Simulation summary

Within B2GP-PLYP-D3(BJ)//ωB97X-D3(BJ), the gas-phase dissociative electron attachment e⁻ + SiH2=NH → SiH2⁻ + NH (parent molecule: silanimine) (remark: not checked against measurements) is found to have a thermochemical threshold energy at 0 K of 3.65 eV.
the gas-phase dissociative electron attachment e⁻ + SiOBr2 → SiBr2 + O⁻ was studied in PBE0-D3(BJ)//ωB97X-D3(BJ) (remark: not checked against measurements), where its thermochemical threshold energy at 0 K equals 3.95 eV.
electron-impact dissociative attachment of MoSF3 gas forming MoF3 and S⁻ was studied in PBE0-D3(BJ)//ωB97X-D3(BJ) (remark: not checked against measurements), where its thermochemical threshold energy at 0 K equals 1.72 eV.
the gas-phase dissociative electron attachment e⁻ + AsF5 → AsF4 + F⁻ was studied in PBE0-D3(BJ)//ωB97X-D3(BJ) (remark: not checked against measurements), where its thermochemical threshold energy at 0 K equals 0.86 eV.
the gas-phase dissociative electron attachment e⁻ + CCl2I → CClI⁻ + Cl was studied in r²SCAN-D4//ωB97X-D3(BJ) (remark: not checked against measurements), where its thermochemical threshold energy at 0 K equals 1.03 eV.
Within ωB97M-V//ωB97X-D3(BJ), the gas-phase dissociative electron attachment e⁻ + TaF5(OMe2) → TaF5⁻ + Me2O (remark: not checked against measurements) is found to have a thermochemical threshold energy at 0 K of -0.05 eV.
electron-impact dissociative attachment of C2F gas forming C2 and F⁻ (parent molecule: fluoroethynyl radical) was studied in B2GP-PLYP-D3(BJ)//ωB97X-D3(BJ) (remark: not checked against measurements), where its thermochemical threshold energy at 0 K equals 1.37 eV.
the gas-phase dissociative electron attachment e⁻ + nHexNH2 → CH3CH2CH2CH2CH2CHNH2 + H⁻ (parent molecule: hexylamine) was studied in CCSD(T)//ωB97X-D3(BJ) (remark: not checked against measurements), where its thermochemical threshold energy at 0 K equals 3.20 eV.
Within PBE0-D3(BJ)//ωB97X-D3(BJ), the gas-phase DEA reaction PH2F + e⁻ → PH2⁻ + F (remark: not checked against measurements) is found to have a thermochemical threshold energy at 0 K of 3.44 eV.
Within r²SCAN-D4//ωB97X-D3(BJ), the gas-phase dissociative electron attachment e⁻ + chd → C6H7 (SMILES [CH]1C=CC=CC1) + H⁻ (parent molecule: 1,3-cyclohexadiene) (remark: not checked against measurements) is found to have a thermochemical threshold energy at 0 K of 2.18 eV.
Within CCSD(T)//ωB97X-D3(BJ), the H⁻ + GaH(PH3)⁺ ion-pair channel of gas-phase GaH2(PH3) under electron impact (remark: not checked against measurements) is found to have a thermochemical threshold energy at 0 K of 8.56 eV.
Within B2GP-PLYP-D3(BJ)//ωB97X-D3(BJ), the gas-phase dissociative electron attachment e⁻ + SnMe3(iPr) → SnMe3 + iPr⁻ (remark: not checked against measurements) is found to have a thermochemical threshold energy at 0 K of 2.99 eV.
Within PBE0-D3(BJ)//ωB97X-D3(BJ), the gas-phase dissociative ionization e⁻ + Si(OEt) → Si + OEt⁺ (rearranged) + 2 e⁻ (remark: not checked against measurements) is found to have a thermochemical threshold energy at 0 K of 10.77 eV.
Within B2GP-PLYP-D3(BJ)//ωB97X-D3(BJ), the gas-phase dissociative electron attachment e⁻ + Hf(MeCp)Me(OMe) → Hf(MeCp)Me + OCH3⁻ (remark: not checked against measurements) is found to have a thermochemical threshold energy at 0 K of 3.89 eV.
Within PBE0-D3(BJ)//ωB97X-D3(BJ), the gas-phase dissociative electron attachment e⁻ + MoCp2F2 → MoCpF2⁻ + Cp (remark: not checked against measurements) is found to have a thermochemical threshold energy at 0 K of 1.19 eV.
the gas-phase dissociative ionization e⁻ + MgCp(NCO) → Mg(NCO)⁺ + Cp + 2 e⁻ was studied in B2GP-PLYP-D3(BJ)//ωB97X-D3(BJ) (remark: not checked against measurements), where its thermochemical threshold energy at 0 K equals 11.43 eV.
Within r²SCAN-D4//ωB97X-D3(BJ), the gas-phase dissociative ionization e⁻ + BiI2 → BiI + I⁺ + 2 e⁻ (remark: not checked against measurements) is found to have a thermochemical threshold energy at 0 K of 12.13 eV.
Within r²SCAN-D4//ωB97X-D3(BJ), the production of NH2⁻ plus Hf(NH2)2 by dissociative attachment of a free electron to vapor-phase Hf(NH2)3 (remark: not checked against measurements; the spin-orbit correction may lower a closed shell slightly too much) is found to have a thermochemical threshold energy at 0 K of 4.13 eV.
the gas-phase dissociative ionization e⁻ + SiHF2 → SiHF + F⁺ + 2 e⁻ was studied in PBE0-D3(BJ)//ωB97X-D3(BJ) (remark: not checked against measurements), where its thermochemical threshold energy at 0 K equals 22.66 eV.
Within CCSD(T)//ωB97X-D3(BJ), Cl⁺ fragment ion production via e⁻ + CClBr2 → CBr2 + Cl⁺ + 2e⁻ in the gas phase (remark: not checked against measurements) is found to have a thermochemical threshold energy at 0 K of 15.75 eV.
the reaction Ru(C6H6)(g) + e⁻ → Ru⁻(g) + C6H6(g) was studied in r²SCAN-D4//ωB97X-D3(BJ) (remark: not checked against measurements; an atom's spin-orbit lowering may be too small), where its thermochemical threshold energy at 0 K equals 1.06 eV.
Within CCSD(T)//ωB97X-D3(BJ), I⁺ fragment ion production via e⁻ + HfI2 → HfI + I⁺ + 2e⁻ in the gas phase (remark: not checked against measurements; includes a large, rough spin-orbit shift) is found to have a thermochemical threshold energy at 0 K of 13.95 eV.
Within B2GP-PLYP-D3(BJ)//ωB97X-D3(BJ), the gas-phase dissociative electron attachment e⁻ + GeH(NMe2)2 → GeH(NMe2) + NMe2⁻ (remark: not checked against measurements) is found to have a thermochemical threshold energy at 0 K of 0.83 eV.
the gas-phase ion-pair formation e⁻ + NEt → CH3CHN⁺ (rearranged) + H⁻ + e⁻ (parent molecule: ethylnitrene) was studied in CCSD(T)//ωB97X-D3(BJ) (remark: not checked against measurements), where its thermochemical threshold energy at 0 K equals 7.00 eV.